Calculations on a substitutional Au impurity next to a F interstitial in Si (charge 0, spin 1, about Cs symmetry, nucleus: Si with 4 Si at 2.34 to 2.36 Å, 3.73 Å from the atom with the most spin, mean of 2 alike) with DD-PBE0 on HSE06 geometries (remark: the ground state is unsure; the isotropic part lacks core polarization) yield a Fermi-contact hyperfine coupling a for silicon-29 of -15.3 MHz and an anisotropic part b of the silicon-29 hyperfine interaction (where A∥ = a + 2b) of -2.47 MHz.